Li₇VO₆ (space group R3, rhombohedral)
functional: PBEsol
density: 2.718 g/cm³
mean distance to the nearest neighbour: 1.886 Å
lattice constant a: 5.455 Å
lattice constant c: 13.91 Å
mean distance from the V site to its 6 nearest neighbours: 1.908 Å